{"formula": "orthorhombic ZrTiSi2 (100) surface", "sg": "Pmn21", "case": "7.4 Å film", "xc": "LDA", "remark": "doubtful: it includes the strain energy of another functional's geometry", "surface energy [J/m2]": 2.18}
{"formula": "tetragonal ditantalum silicide", "sg": "I4/mcm", "case": "Sn_Si, 12.5% Sn", "xc": "r2SCAN+SOC", "density of states within about 0.4 eV of the Fermi level [states/eV per atom]": 0.507}
{"formula": "tetragonal magnesium fluoride (001) surface", "case": "4.6 Å film", "xc": "HSE06+D3(BJ)", "ionization energy [eV]": 9.18}
{"formula": "trigonal AuCuSb2 (10-10) surface", "sg": "P-3m1", "case": "7.5 Å film", "xc": "PBEsol", "work function [eV]": 4.34}
{"formula": "c-boron phosphide (110) surface", "case": "11.3 Å film", "xc": "LDA", "remark": "doubtful: it includes the strain energy of another functional's geometry", "surface energy [J/m2]": 2.34}
{"formula": "monoclinic Ga7AlP3As5", "sg": "Pm", "xc": "PBEsol", "mean distance from P to its 4 nearest neighbours [Å]": 2.375}
{"formula": "CoCu", "sg": "P-6m2", "xc": "MEAM (force field)", "remark": "without LO-TO splitting", "top optical phonon [cm-1]": 230}
{"formula": "orthorhombic hafnium silicate", "sg": "Ima2", "xc": "PBE", "lattice constant a [Å]": 5.587, "lattice constant b [Å]": 10.07, "lattice constant c [Å]": 10.86, "density [g/cm³]": 2.942, "mean distance to the nearest neighbour [Å]": 1.729, "mean distance from Si to its 4 nearest neighbours [Å]": 1.641, "measured": "HfSiO4 (hafnon, zircon type, I41/amd): density = 7 g/cm³"}
{"formula": "tetragonal PdNi2 (101) surface", "sg": "I4/mmm", "case": "5.2 Å film", "xc": "PBE", "density of states within about 0.2 eV of the Fermi level [states/eV per atom]": 1.864, "spin polarisation near the Fermi level [%]": -81.90, "largest spin moment on one atom [μB]": 0.836}
{"formula": "rock-salt titanium nitride (001) surface", "sg": "Fm-3m", "case": "6.4 Å film", "xc": "CHGNet 0.3.0 (machine-learned potential)", "surface energy [J/m2]": 0.85}
{"formula": "tetragonal ZrTiN2 (110) surface", "sg": "P4/mmm", "case": "8.8 Å film", "xc": "LDA", "work function [eV]": 2.63}
{"formula": "trigonal TaMoN2", "sg": "P3m1", "case": "neutral V_Mo (site 1 of 2), 32-atom cell, from the pure elements", "xc": "PBEsol", "defect formation energy [eV]": 1.84}
{"formula": "TlInAl2Br8", "sg": "P-1", "xc": "PET-OMat-S (machine-learned potential)", "remark": "doubtful: it includes the strain energy of another functional's geometry", "energy of formation [eV/atom]": -1.07}
{"formula": "trigonal Ru2CoPt4Ge2Si2", "sg": "P3m1", "xc": "MACE-MPA-0 (machine-learned potential)", "highest zone-centre vibration of the computed cell [cm⁻¹]": 332.8}
{"formula": "hexagonal CsMgCl3", "sg": "P63/mmc", "case": "neutral Cs interstitial, 30-atom cell, from the pure elements", "xc": "LDA", "remark": "doubtful: it includes the strain energy of another functional's geometry", "defect formation energy [eV]": 1.07}
{"formula": "cubic Ti4Co7Ge6", "sg": "Im-3m", "case": "neutral Co_Ge, 34-atom cell", "xc": "PBE", "mean outward shift of the defect site's first shell of neighbours [Å]": -0.004, "largest shift of a host atom [Å]": 0.258}
{"formula": "trigonal WMoSeTe3", "sg": "P3m1", "case": "neutral W_Te (site 2 of 3), 24-atom cell, from the pure elements", "xc": "PBEsol", "remark": "doubtful: it includes the strain energy of another functional's geometry", "defect formation energy [eV]": 4.54}
{"formula": "rhombohedral chromium tribromide", "xc": "LDA", "remark": "doubtful", "mean electron mass [m_e]": 1.98}
{"formula": "tetragonal KMnP (100) surface", "sg": "P4/nmm", "case": "5.7 Å film", "xc": "PBE", "remark": "not the ground state; doubtful", "density of states within about 0.2 eV of the Fermi level [states/eV per atom]": 0.475, "spin polarisation near the Fermi level [%]": -23.22}
{"formula": "monoclinic In5P3As2", "sg": "Cm", "xc": "r2SCAN", "lattice constant a [Å]": 14.04, "lattice constant b [Å]": 4.235, "lattice constant c [Å]": 10.37, "β of the conventional cell [°]": 119.5}
{"formula": "trigonal HfSnS2Se2", "sg": "P3m1", "case": "Fe_Sn, 1 in 4", "xc": "LDA", "computed gap between filled and empty levels [eV]": 0.000}
{"formula": "orthorhombic Ti2TaNbO8", "sg": "Immm", "xc": "RPBE", "largest spin moment on one atom [μB]": 0.541}
{"formula": "SnPbTe2", "sg": "P4/nmm", "case": "neutral Pb-on-Te antisite (next to 5 Pb and 1 Sn), 32-atom cell", "xc": "PBEsol", "remark": "doubtful", "net spin moment of the cell [μB]": 0.305, "largest spin moment on one atom [μB]": 0.037}
{"formula": "Pb5S3Se2", "sg": "C2/m", "case": "neutral Pb vacancy (site 2 of 3), 30-atom cell, from the pure elements", "xc": "r2SCAN", "defect formation energy [eV]": 2.50}